DFT results

Crystal & Symmetry & System & Theory & Remark & Result \\
\hline
cubic Y$_{2}$O$_{3}$ & - & point defect Sn$_\text{Y}$, Y site in a shell of 6 O, mean radius 2.28 Å, charge states -2 and -3 with net moments of 1 μB and 0 μB respectively & DD-r2SCAN & one charge is never the lowest (negative U); such values missed their lab check & optical ionization energy (vertical) for electron detrapping from charge -3 1.65 eV \\
GaN & - & F$_\text{i}$–P$_\text{N}$ complex, total magnetic moment 0 μB for q = +3 and 1 μB for q = +2, metastable configuration at q = +2 & HISS & it has rearranged away from the named sites; one charge is never the lowest (negative U); such values missed their lab check & optical ionization energy (vertical) for electron detrapping from charge +2 2.53 eV; vertical optical emission energy, defect to valence band, charge +2 before capture 1.53 eV \\
baddeleyite (ZrO$_{2}$) & - & point defect Ga$_\text{Zr}$, total magnetic moment 2 μB for q = +1 and 1 μB for q = 0, metastable configuration at q = +1 & r²SCAN & the same atoms are lower as another defect; one charge would lose its carrier to a band; the host also self-traps holes; such energies were too low in their lab check & E$_{opt}$ (vertical), hole photoionization to the valence band from charge +1 0.67 eV \\
ordered Hf$_{0.5}$Zr$_{0.5}$O$_{2}$ & Pc & point defect C$_\text{O}$, on the O site with 2 Hf + 2 Zr neighbours at a mean 2.19 Å, and after electron capture on the O site with 2 Hf + 2 Zr neighbours at a mean 2.19 Å, net spin 0 μB at charge +4 and 1 μB at charge +3, metastable at charge +3 & DD-r2SCAN & it has rearranged away from the named sites; such values missed their lab check & optical ionization energy (vertical) for electron detrapping from charge +3 3.05 eV \\
β-Ga2O3 & C2/m & Se on O's site, on the O site with 4 Ga neighbours at a mean 2.01 Å, net spin 0 μB at charge +4 and 1 μB at charge +3, in a metastable form at charge +3 & HSE06 & it has rearranged away from the named sites; one charge is never the lowest (negative U); an unsure charge correction; such energies were too low in their lab check & optical ionization energy (vertical) for electron detrapping from charge +3 3.96 eV \\
alpha-quartz GeO$_{2}$ & P3$_{1}$21 & point defect H$_\text{i}$, total spin moment of 0 μB in the +1 charge state and 1 μB in the 0 charge state & DD-r2SCAN & one charge is never the lowest (negative U); such values missed their lab check & optical ionization energy (vertical) for electron detrapping from charge 0 4.00 eV; vertical optical emission energy, defect to valence band, charge 0 before capture 3.82 eV \\
rhombohedral AlLaO$_{3}$ & R$\bar{3}$c & point defect Ti$_\text{Al}$, total spin moment of 0 μB in the +1 charge state and 1 μB in the 0 charge state & r²SCAN & such energies were too low in their lab check & optical ionization energy (vertical) for electron detrapping from charge 0 1.78 eV; vertical optical emission energy, defect to valence band, charge 0 before capture 2.61 eV; E$_{opt}$ (vertical), hole photoionization to the valence band from charge +1 4.39 eV \\
monoclinic HfO$_{2}$ & - & V$_\text{O}$–N$_\text{O}$ complex, 3-fold Hf-coordinated O site (mean distance 2.08 Å) and 3-fold Hf-coordinated O site (mean distance 2.08 Å), total magnetic moment 0 μB for q = +3 and 1 μB for q = +2, metastable configuration for q = +3 & HISS & a lower electronic state was found; one charge is never the lowest (negative U); the host also self-traps holes; such values missed their lab check & E$_{opt}$ (vertical), hole photoionization to the valence band from charge +3 5.71 eV \\
Si & - & Cl$_\text{i}$–Se$_\text{Si}$ complex, total spin moment of 0 μB in the +1 charge state and 1 μB in the 0 charge state & r²SCAN & it has rearranged away from the named sites; depends on the cell's size; such energies were too low in their lab check & optical ionization energy (vertical) for electron detrapping from charge 0 0.06 eV; vertical optical emission energy, defect to valence band, charge 0 before capture 0.71 eV; E$_{opt}$ (vertical), hole photoionization to the valence band from charge +1 0.74 eV \\
cubic diamond (C) & - & point defect S$_\text{C}$, total spin moment of 0 μB in the 0 charge state and 1 μB in the -1 charge state & HSE06 & such energies were too low in their lab check & optical ionization energy (vertical) for electron detrapping from charge -1 0.31 eV; vertical optical emission energy, defect to valence band, charge -1 before capture 4.99 eV \\
ZnTe & F-43m & Cl on Te's site, net spin 1 μB at charge 0 and 0 μB at charge -1 & HISS & one charge is never the lowest (negative U); such values missed their lab check & optical ionization energy (vertical) for electron detrapping from charge -1 1.84 eV; vertical optical emission energy, defect to valence band, charge -1 before capture 0.78 eV \\
bixbyite In$_{2}$O$_{3}$ & - & V$_\text{O}$–Hf$_\text{In}$ complex, In site in a shell of 6 O, mean radius 2.19 Å, charge states +2 and +1 with net moments of 1 μB and 0 μB respectively & HISS & the pair isn't bound at some charges; such values missed their lab check & optical ionization energy (vertical) for electron detrapping from charge +1 1.54 eV \\
4H-SiC & - & O$_\text{i}$–V$_\text{Si}$ complex, quasi-cubic (k) Si site, total magnetic moment 1 μB for q = -1 and 0 μB for q = -2, metastable configuration for q = -1 & r²SCAN & the same atoms are lower as another defect; such energies were too low in their lab check & optical ionization energy (vertical) for electron detrapping from charge -2 0.68 eV; vertical optical emission energy, defect to valence band, charge -2 before capture 1.93 eV; E$_{opt}$ (vertical), hole photoionization to the valence band from charge -1 2.58 eV \\
α-Al$_{2}$O$_{3}$ & R$\bar{3}$c & V$_\text{O}$–C$_\text{Al}$ complex, total spin moment of 1 μB in the 0 charge state and 2 μB in the -1 charge state & r²SCAN & it has rearranged away from the named sites; one charge is never the lowest (negative U); the same atoms are lower as another defect; a lower electronic state was found; such energies were too low in their lab check & optical ionization energy (vertical) for electron detrapping from charge -1 5.47 eV; vertical optical emission energy, defect to valence band, charge -1 before capture 1.68 eV \\